Simulation summary

bare TiSi$_2$ (001) substrate (C54 phase), C atom (bonded to 3 H and C; C-C 1.52 Å) of intact adsorbed acetylacetone (enol), adsorbed at a surface density of 0.64 × 10¹⁴ per cm² by PBEsol ΔSCF on r2SCAN+rVV10 geometries (remark: not checked against measurements; the thin slab distorts; the surface is metastable, as it has a lower form) => core-level C 1s binding-energy shift (relative to C bonded to 3 H and C in gaseous Hacac, 1.49 Å from its heavy neighbour, after adding the adsorbate-free surface's work function) -2.17 eV
bare alpha-Al$_2$O$_3$ (0001), surface Al atom (bonded to 3 O, and to Cl of the adsorbate; 0.3 Å above the adsorbate-free surface's top heavy atom) beside intact adsorbed MoOCl4, adsorbed at a surface density of 0.73 × 10¹⁴ per cm² by r2SCAN+rVV10 (remark: partly dissociated, with a bond stretched by over 18%; a bond of the surface opens) => shortest bond length Al-O 1.72 Å, longest bond length Al-O 1.74 Å, bond length Al-Cl (to the adsorbate) 2.37 Å
atomic Al adsorbed on Al-terminated RuAl(100) by rev-vdW-DF2 (remark: this method missed its lab check) => formation energy (against Al(s)) 0.77 eV
substitutional nitrogen impurity (N_O) in amorphous In-Ga-Zn-O of composition In:Ga:Zn = 2:1:3, O site, d(O–Zn) = 1.98, 2.02 Å and d(O–In) = 2.07, 2.23 Å in the pristine structure by DD-PBE0 (remark: a learned potential made the glass; not checked against measurements, and a related check on crystals missed; a single hole may be bound too weakly; one site in one model) => effective correlation energy U -0.04 eV
reaction [Ga(H$_2$PO$_4$)(H$_2$O)$_5$]²⁺ + H$_2$PO$_4$⁻ ⇌ [Ga(H$_2$PO$_4$)$_2$(H$_2$O)$_4$]⁺ + H$_2$O in aqueous solution, ligand, in any protonation state: phosphate by PBE0-D3(BJ)/SMD//B3LYP-D4 with 12 explicit outer waters (remark: the same calculation in ωB97M-V/SMD missed its lab check; the method's mean absolute error on like measurements is 2.2 log units) => log10 of the binding constant at 25 °C -0.6
OSG (SiCOH) with one methyl group per Si atom (modeled as Si$_{22}$C$_{22}$O$_{33}$H$_{66}$), reaction Si-CH3 + NH3 → Si-NH2 + CH4 of one molecule with one Si-CH3 bond, initial state with the molecule next to the bond, one site chosen for a low-lying TS, bond length 1.84 Å, attacked Si neighbors: 3 O + 1 C, leaving C neighbors: 3 H + 1 Si, angles to the bond: 111°, 111°, 112° by r2SCAN+rVV10 (remark: the glass is a bond-switching model) => Bader charge of the attacked Si 3.14 e, Bader charge of the leaving C -0.72 e, Bader charge of the molecule's N -1.17 e, Bader charge of the transferred H 0.39 e
monolayer WS2 on a polar monolayer of CuGaP2Se6, 2×2 on 1×1 cells, the polar layer strained to fit, as the polar layer's dipole switches from away from WS2 to toward it by rev-vdW-DF2 with spin-orbit coupling (remark: not checked against measurements) => change in the conduction band offset (WS2's edge minus the polar layer's) -0.319 eV, change in the mean electrostatic potential at WS2's atoms relative to the polar layer's 0.247 V
the reaction CH2CCHC(CH2)O* → CH2C(O)CHCCH* + H* on Mo(110) by r2SCAN+rVV10//rev-vdW-DF2 (remark: not checked against measurements) => reaction energy (each species adsorbed separately) -0.87 eV
unsupported 5-cation-layer ZrO$_2$ (-111) slab cleaved from the monoclinic P21/c phase, adsorbate density 4 HF/44 Å² on each face by r2SCAN+rVV10 (remark: not checked against measurements) => effective coordination number in cation layer 1 (counted from the surface, mean of both faces) 6.9, effective coordination number in cation layer 2 (counted from the surface, mean of both faces) 6.7, effective coordination number in cation layer 3 (counted from the surface, mean of both faces) 6.7
gaseous SnMe3(OPh), name: trimethyl(phenoxo)tin by ωB97M-V without VV10//ωB97X-D3(BJ) (remark: not checked against measurements) => mean static electronic polarizability 22.5 Å³
hydroxylated m-HfO$_2$(-111) slab with 2.3 singly coordinated and 2.3 bridge-bonded OH groups per nm² of surface, O atom (bonded to C, and to Hf of the surface; O-C 1.17 Å, O-surface Hf 2.52 Å; one of 2 alike) of intact adsorbed Mo(CO)6, adsorbed at a surface density of 0.76 × 10¹⁴ per cm² by HSE06 ΔSCF on r2SCAN+rVV10 geometries (remark: not checked against measurements; a bond of the surface opens) => core-level O 1s binding-energy shift (relative to O bonded to C in gaseous hexacarbonylmolybdenum) -1.61 eV
gaseous Y(OMe)2, name: dimethoxoyttrium by ωB97M-V without VV10//ωB97X-D3(BJ) => dipole moment 0.04 D
Ga_Mo in MoSi$_2$(110) (tetragonal, Mo/Si termination, site depth 4.6 Å) by RPBE on rescaled rev-vdW-DF2 geometries (remark: the same calculation in rev-vdW-DF2 missed its lab check on pure metals) => substitution energy (Ga taken from gaseous GaH3 minus 3/2 H2, Mo returned to solid Mo) 2.93 eV
4H-CSi, point defect O$_{\mathrm{i}}$, 4H polytype, charge state -2 by r2SCAN meta-GGA (remark: such values missed their lab check) => initial-state C 1s binding-energy shift from the perfect crystal (mean over 6 atoms 2.3 Å from the defect's centre) -1.37 eV, initial-state C 1s binding-energy shift from the perfect crystal (one atom 3.7 Å from the defect's centre) -0.90 eV, initial-state C 1s binding-energy shift from the perfect crystal (one atom 3.8 Å from the defect's centre) -0.86 eV
beta-N$_4$Si$_3$, point defect V$_{\mathrm{N}}$, N site (3 × Si, 1.73–1.74 Å), q = -3 by r2SCAN meta-GGA (remark: the vacancy's electrons may be shared out unevenly) => Bader charge of Si (one atom 1.3 Å from the defect's centre) 1.58 e, Bader charge of Si (mean over 2 atoms 1.5 Å from the defect's centre) 1.69 e, Bader charge of N (mean over 4 atoms 2.8 Å from the defect's centre) -2.29 e, Bader charge of N (mean over 3 atoms 2.9 Å from the defect's centre) -2.33 e, Bader charge of N (mean over 2 atoms 3.0 Å from the defect's centre) -2.32 e, Bader charge of Si (one atom 3.1 Å from the defect's centre) 3.07 e
rutile-type TiO$_2$ with 1 Mg and 2 Sb substituted on the Ti sublattice per 8-formula-unit cell, zero-stress geometry, most favorable configuration found, SG Imm2 by r2SCAN+rVV10 (remark: not checked against measurements) => effective coordination number of Sb 6, largest displacement of Sb from its ideal site 0.01 Å, mean bond length of Mg 2.049 Å, shortest bond of Mg 2.041 Å, effective coordination number of Mg 6, largest displacement of Mg from its ideal site 0.01 Å
aqueous HCl + Hf(OH)$_3$(OHf(OH)$_3$) reaction that gives HfCl(OH)$_3$ + Hf(OH)$_4$, un-ionized molecules at 1 M in pure water, without explicit solvation by ωB97M-V/SMD//B3LYP-D4 (remark: checked against only a few measurements) => Gibbs energy of reaction at 25 °C -36.9 kJ/mol, electronic energy of reaction -23.2 kJ/mol
amorphous SiO$_2$ surface with 4.1 fluorine atoms per square nanometer, etch step (*O)2SiF2 + HF(g) → (*O)SiF3 + *OH (HF breaking the Si-O back bond), cleavage of the 1.61 Å bond of the Si initially coordinated by F at 1.56 and 1.58 Å and O at 1.60 and 1.61 Å, cell area 1.45 nm² by RPBE//r2SCAN+rVV10 (remark: r2SCAN+rVV10 missed its lab check on barriers; one patch of a glass that a learned potential made; one site of one small amorphous model; the surface is metastable, as it has a lower form) => activation barrier (from the adsorbed state) 0.87 eV, transition-state energy (relative to the separated reactants) 1.08 eV, reverse barrier 1.19 eV, overall barrier (largest rise from any state to a later one) 1.08 eV
gas-phase reaction Al(Me-amd)(C2H5)2 → Al(C2H5)2 + Me-amd, Me-amd: N,N'-dimethylacetamidinate by r2SCAN+rVV10//PBE0-D3(BJ) (remark: not checked against measurements) => reaction enthalpy at 298 K 478.6 kJ/mol
SiO$_2$/GaN structure with polar interfaces, Si atom (bonded to 4 O at 1.58 to 1.78 Å; 2.7 Å from the defect's centre; 2.5 Å into the amorphous SiO2 from the interface at the Ga face (0001) of GaN) at a Ga dangling bond (backed by three N) with added H (charge +2; 1.1 Å into the amorphous SiO2 from the interface at the Ga face (0001) of GaN) in a stack by PBEsol ΔSCF on HSE06 geometries (remark: atoms' shifts narrowly missed their lab check; one small model of the interface; the passivant doesn't stay bonded at the defect; a bond of the stack has broken; the defect has rebonded away from its first site; the frozen core made Si's shifts 12% too large in test molecules) => core-level Si 2p binding-energy shift (relative to the mean line inside the amorphous SiO2 without the defect) 1.18 eV, initial-state part of the Si 2p shift (relative to the mean line inside the amorphous SiO2 without the defect) 1.43 eV, final-state (screening) part of the Si 2p shift (relative to the mean line inside the amorphous SiO2 without the defect) -0.25 eV
bare (0001) face of ruthenium, bis(ethylcyclopentadienyl)ruthenium adsorbed on a full inhibitor layer of (dimethylamino)trimethylsilane (bound by SiMe3(NMe2) → SiC5H14N* + ½ H2; 1.9 per nm²), less one molecule per cell,, surface cell area 1.57 nm², p = 10 Pa by transition-state theory on optB88-vdW//r2SCAN+rVV10 (remark: not checked against measurements; with estimated vibrations) => log10 of the equilibrium fractional coverage by the intact molecule, ignoring reactions (250 °C) -3.5
Si-I, point defect Fe$_{\mathrm{Si}}$, charge +1, spin 3/2, about Cs symmetry, nucleus: Si with 4 Si at 2.36 to 2.38 Å, 3.8 Å from the atom with the most spin, mean of 2 alike by PBEsol on HSE06 geometries (remark: not fully relaxed; another electronic state than HSE06's; may be spin-contaminated; not a gapped ground state in this method; sensitive to the k-mesh; the isotropic part lacks core polarization) => isotropic ²⁹Si hyperfine coupling a -3.79 MHz, axial ²⁹Si hyperfine coupling b (A∥ = a + 2b) -0.59 MHz
bare bixbyite In2O3(111), C atom (in C3H9Si; bonded to 3 H and Si; one of 3 alike) of reacted SiMe3Cl (split into C3H9Si (on O) and Cl (on In)), coverage 0.56 per nm² by r2SCAN ΔSCF on r2SCAN+rVV10 geometries (remark: its lab check passed, but had no case like this; other products may be lower) => core-level C 1s binding energy (from the vacuum level of the adsorbate-free surface, calibrated to one measured line) 288.74 eV
GaInO$_4$Zn (P2/m), V$_{\mathrm{O}}$-N$_{\mathrm{O}}$ complex, ordered cation sublattice, sites O(2 Ga + 2 Zn, d̄ = 2.03 Å) and O(3 In + 1 Zn, d̄ = 2.12 Å), M = 1 μB at q = +2 and 0 μB at q = +1, metastable state for q = +1 by HSE06 hybrid DFT (remark: the pair isn't bound at some charges; such energies were too low in their lab check) => vertical emission energy if radiative (electron capture at charge +2) 0.46 eV, vertical photoionization energy (electron release from charge +1) 2.62 eV, vertical emission energy if radiative (hole capture at charge +1) 0.40 eV, vertical photoionization energy (hole release from charge +2) 2.56 eV
gas-phase ion-pair formation e⁻ + Si(NH2)(NMe2) → Si(NH2)⁺ + NMe2⁻ + e⁻ by PBE0-D3(BJ)//ωB97X-D3(BJ) (remark: not checked against measurements) => thermochemical threshold energy at 0 K 10.15 eV
h-BN-like GaN with 16.7% Gd substitution on the cation sublattice, layers constrained to be planar, lattice-matched in plane to wurtzite (0001), biaxially strained by +1%, one SQS supercell (Ga$_{40}$Gd$_8$N$_{48}$) by HSE06 on r2SCAN+rVV10 geometries (remark: not checked against measurements; 4f levels left out) => highest filled level relative to the wurtzite film's (aligned at the anions) 0.41 eV, lowest empty level relative to the wurtzite film's (aligned at the anions) 0.10 eV
a free-standing (11-20) film of 5 cation layers cut from wurtzite (P63mc) ZnO, bare by r2SCAN+rVV10 (remark: this method missed its lab check) => change from the bulk in the spacing between cation layers 1 and 2 (counted from the surface, mean of both faces) -16.2 %, change from the bulk in the spacing between cation layers 2 and 3 (counted from the surface, mean of both faces) 2.5 %
gas-phase dissociation Zr(OMe)4⁻ → Zr(OMe)3 + OCH3⁻ by ωB97M-V//ωB97X-D3(BJ) (remark: not checked against measurements; the ion is at best metastable) => dissociation energy at 0 K 2.81 eV
amorphous In-Ga-Zn oxide (In:Ga:Zn = 10:1:1), O atom (bonded to 4 In; 3.86 Å from the defect) at an O vacancy (charge 0; the missing O was bonded to 2 In and 1 Zn; nearest metals In at 1.7 Å, In at 1.9 Å, Zn at 2.1 Å, In at 3.4 Å and In at 3.5 Å) by LAK on r2SCAN geometries (remark: such values missed their lab check; a learned potential made the glass; it may ionize in a larger cell) => quadrupole coupling C_Q of ¹⁷O 1.83 MHz
SiH$_3$N(CH$_3$)$_2$ on Si-terminated Mo$_3$Si(110) by detailed balance with unit sticking on rev-vdW-DF2 (remark: this method missed its lab check on binding energies) => log10 of the desorption rate constant in s⁻¹ (200 °C) -4.4, log10 of the desorption rate constant in s⁻¹ (300 °C) -0.3, log10 of the desorption rate constant in s⁻¹ (400 °C) 2.5
SiTa$_2$ (I4/mcm), single-crystalline, (100) top surface, in-plane current with I ⟂ [001], specularity parameter p = 0 at all surfaces by r2SCAN + a Boltzmann size-effect model (remark: not checked against measurements; its bulk resistivity comes from a calculation that missed its lab check) => thin-film resistivity at 295 K (5 nm thick) 58.8 μΩ cm, thin-film resistivity at 295 K (10 nm thick) 50.7 μΩ cm, thin-film resistivity at 295 K (20 nm thick) 46.5 μΩ cm
CH$_3$C(CH)N* fragmentation step giving CH$_3$CN* + CH* on an Ni(111) slab by rev-vdW-DF2 => C-C distance in the transition state (breaking bond) 1.97 Å, magnitude of the transition state's imaginary frequency (rigid slab) 416 cm-1, net Bader charge on the adsorbate in the transition state -0.82 e, zero-point correction to the forward barrier -0.08 eV